Compound, Symmetry, System, Method, Remark, Highest zone-center phonon [cm⁻¹]
CoB (cobalt boride), "Cmcm, orthorhombic", under +2.25% shear between [010] and [100], HSE06 hybrid DFT, without LO-TO splitting, 727
CdScSe2 (cadmium scandium selenide), "R-3m, rhombohedral", -, HISS, without LO-TO splitting, 282
C15 TiCo2, -, under +5.4% shear between [001] and [110], r2SCAN meta-GGA, without LO-TO splitting, 391
TaSe2 (tantalum selenide), "R-3m, rhombohedral", (0001) in-plane biaxial strain of +3%, r²SCAN+D3(BJ), without LO-TO splitting, 254